{"compound": "InAl2P3", "space_group": "Cmc2_1", "system": "Si incorporated on the P sublattice (SiP)", "method": "the study of a defect (r2SCAN, against HSE06's band edges)", "defect formation enthalpy at mid-gap EF under the growth conditions most favourable to the defect [eV]": 1.25}
{"compound": "Cu4Ga3BTe8", "space_group": "C2", "system": "H at an interstitial site (H_i)", "method": "the study of a defect (r2SCAN+rVV10, against HSE06's band edges)", "defect formation enthalpy at mid-gap EF under the growth conditions most favourable to the defect [eV]": 1.76}
{"compound": "BeCN2", "space_group": "Cmc21", "system": "interstitial H", "method": "the study of a defect (r2SCAN, against HSE06's band edges)", "defect formation enthalpy at mid-gap EF under the growth conditions most favourable to the defect [eV]": 0.53}
{"compound": "GeSiSb2As2", "space_group": "Pnma", "system": "H at an interstitial site (H_i)", "method": "the study of a defect (r2SCAN+rVV10, against HSE06's band edges)", "defect formation enthalpy at mid-gap EF under the growth conditions most favourable to the defect [eV]": 1.43}
{"compound": "K2TlBiSe3", "space_group": "P2_13", "system": "H at an interstitial site (H_i)", "method": "the study of a defect (r2SCAN+rVV10, against HSE06's band edges, with one trapped carrier's self-interaction removed)", "defect formation enthalpy at mid-gap EF under the growth conditions most favourable to the defect [eV]": 1.37}
{"compound": "Li6Cu4MgZn4Si5S20", "space_group": "I-4", "system": "Ni on Cu's site", "method": "the study of a defect (r2SCAN, against HSE06's band edges)", "defect formation enthalpy at mid-gap EF under the growth conditions most favourable to the defect [eV]": 0.76}
{"compound": "Cu2GeTeS2", "space_group": "Imm2", "system": "H at an interstitial site (H_i)", "method": "the study of a defect (r2SCAN, against HSE06's band edges)", "defect formation enthalpy at mid-gap EF under the growth conditions most favourable to the defect [eV]": 1.57}
{"compound": "Na9Ba10AgTe10F10", "space_group": "P-4", "system": "K incorporated on the Ba sublattice (KBa)", "method": "the study of a defect (r2SCAN+rVV10, against HSE06's band edges, with one trapped carrier's self-interaction removed)", "defect formation enthalpy at mid-gap EF under the growth conditions most favourable to the defect [eV]": -0.22}